Computed values

mBEEF predicts that FeAl3Si2 [I4cm] has a density of states within about 0.4 eV of the Fermi level of 0.226 states/eV per atom.

r2SCAN predicts that a neutral interstitial H atom (Hᵢ) in AgBiW₂O₈ [C2/m] (cell size N_atoms = 24) has a largest shift of a host atom of 0.327 Å.

PET-OMat-S (machine-learned potential) gives MnCo4Ge6 [I-42m] a formation energy of -0.1 eV/atom.

PBEsol+SOC predicts that a neutral Ge vacancy defect (VGe) in YbMn₂Ge₂ [I4/mmm] (cell size N_atoms = 25) (remark: 4f moments left out) has a density of states within about 0.4 eV of the Fermi level of 0.684 states/eV per atom, a net spin moment of the cell of 21.99 μB, a largest spin moment on one atom of 2.575 μB and a largest orbital moment on one atom, in size of 0.020 μB.

HISS+SOC gives the Pb₄SSe₂Te(1 1 0) surface [P4/mmm] (thickness t = 12.3 Å) an electron affinity of 3.7 eV.

r2SCAN gives Ti₂VPt [Ama2] a formation energy of -0.6 eV/atom.

HSE06 predicts that the InGa₄As₄Sb(0 1 0) surface [Imm2] (thickness t = 8.3 Å) has a calculated band gap of 1.3 eV.

PBEsol predicts that the ordered In₀.₅Ga₀.₅P(112̄0) surface [R3̄m] (thickness t = 4.0 Å) has an ionization energy of 4.9 eV.

PBEsol predicts that ordered Sc₀.₅In₀.₅N [Pmc2₁] has a volume of 15 Å³/atom.

r2SCAN predicts that PdNiSn₄ [P2₁/c] has a density of states within about 0.4 eV of the Fermi level of 0.347 states/eV per atom.

r2SCAN gives TiRh₅ [Cmmm] a density of states within about 0.2 eV of the Fermi level of 1.023 states/eV per atom.

r²SCAN+D3(BJ)-ATM gives the V₄AgGaC₂(112̄0) surface [P6̄m2] (thickness t = 7.2 Å) a work function of 3.8 eV.

LDA predicts that InAl₂P₂Sb [P3m1] has a density of states within about 0.2 eV of the Fermi level of 0.133 states/eV per atom.

PBEsol predicts that a Hf dopant on a Gd site (HfGd) in GdCu₄In [F4̄3m] (1 out of 4) (remark: doubtful) has a net spin moment of the cell of 21.18 μB and a largest spin moment on one atom of 6.800 μB.

HSE12s predicts that an Y dopant on a W site (YW) in D019 WCo₃ (1 out of 6) (remark: doubtful: the cell isn't fully relaxed) has a density of states within about 0.4 eV of the Fermi level of 0.368 states/eV per atom, a spin polarisation near the Fermi level of 16.57 %, a net spin moment of the cell of 38.93 μB and a largest spin moment on one atom of 2.552 μB.

HSE06 gives Fe₈Sn [I4/mmm] a calculated band gap of 0.0 eV.